Calculated properties

Task: estimate the HSE06 result for the (010) surface of Ba2SrIn2As4 (C2/m) (4.3 Å film) (remark: doubtful: it includes the strain energy of another functional's geometry).
Answer: surface energy 0.6 J m-2